Computed values

compound & case & method & remark & threshold recoil energy [eV] & ratio of the threshold recoil energy to the frozen-atom removal energy \\
\hline
hydroxylated monoclinic HfO2(001), with 7.6 bridging OH per nm², then modified (added HCl: 7.6 per nm²) & recoil ejection of HCl from the surface, kick along the outward normal to the group HCl as a whole, which has no covalent bonds to the surface and whose Cl is outermost, 1.06 nm² cell at 0 K & r2SCAN molecular dynamics & not checked against measurements & 0.357 & 0.90 \\